DFT results

tetragonal magnesium nickel chromium oxide Mg6NiCrO8 (space group P4/mmm) / r2SCAN+U shifted to the HSE06 gap / refractive index at long wavelengths: 1.89 / electronic permittivity: 3.56 / refractive index at 589 nm: 1.98 / birefringence at long wavelengths: 0.243 / birefringence at 589 nm: 0.407 / Abbe number: 8.5
rhombohedral scandium zirconium tantalum nitride Sc4Zr3TaN8 (space group R-3m) / r²SCAN / interband ε2 (0.5 eV): 26 / interband ε2 (0.75 eV): 9.2 / interband ε2 (1 eV): 17 / interband ε2 (1.25 eV): 7.5 / interband ε2 (1.5 eV): 3.8 / interband ε2 (2 eV): 1.3